Calculated properties

α-Al₂O₃, Si interstitial | r2SCAN with HSE06 band edges (remark: a lower state may be missing; the host's gap may be too narrow) | (2+/0) defect level above the top of the valence band: 6.08 eV | (2+/0) defect level below the bottom of the conduction band: 2.03 eV | (0/2-) defect level above the top of the valence band: 7.10 eV | (0/2-) defect level below the bottom of the conduction band: 1.01 eV
TiSi₂ [Fddd], F substitutional on Si, cell axes in order of increasing length a, b, c | r2SCAN | Ω_rel (supercell size: 192 sites): 2.3 Å3 | minimum interatomic distance between the defect atom and Ti: 2.05 Å | F defect-atom offset from the site center, Δr: 0.55 Å | Bader charge of the F defect atom: -0.81 e
dissociation of adsorbed CH₃CHCHCH₂ into adsorbed CH₂CHCHCH₂ and H on Mo(110) | rev-vdW-DF2 (remark: not checked against measurements) | reaction energy for separately adsorbed reactants and products: -0.53 eV
amorphous In-Ga-Zn oxide (In:Ga:Zn = 1:2:1), Ga atom (bonded to 4 O; 3.69 Å from the defect) at an O vacancy holding one H (charge +1; as H on metal; the missing O was bonded to 1 In, 1 Ga and 1 Zn; nearest metals Ga at 1.7 Å, Zn at 1.9 Å, In at 2.9 Å, Zn at 3.5 Å and Ga at 3.5 Å) | HSE06 on r2SCAN geometries (remark: such values missed their lab check; a learned potential made the glass; includes a lasting rearrangement of the glass) | ⁷¹Ga quadrupolar coupling constant C_Q: 22.9 MHz